When a neutral Ti vacancy (site 1 of 2) in Ti2Pt2GeSi (space group R3m) (24-atom cell) is calculated with DFT (PBEsol), the average outward relaxation of the first-neighbor shell around the defect is 0.011 Å and the largest host-atom relaxation distance is 0.045 Å. When neutral V$_\text{Ga}$ (site 1 of 3) in Ga$_3$Al$_3$N$_5$P (space group P3m1, #156) (36-atom supercell) is calculated with r2SCAN meta-GGA, the average outward relaxation of the first-neighbor shell around the defect is 0.333 Å and the largest host-atom relaxation distance is 0.383 Å. We ran DFT (PBEsol) on neutral V$_\text{O}$ (site 5 of 6) in CaZnO$_2$ (space group P3m1, #156) (36-atom supercell) and found that its average outward relaxation of the first-neighbor shell around the defect is -0.008 Å and its largest host-atom relaxation distance is 0.069 Å. We ran DFT (PBEsol) on a neutral O vacancy (next to 1 Ge and 2 Sn) in SnGeO4 (space group Cmmm) (24-atom cell) and found that its average outward relaxation of the first-neighbor shell around the defect is -0.097 Å and its largest host-atom relaxation distance is 0.189 Å.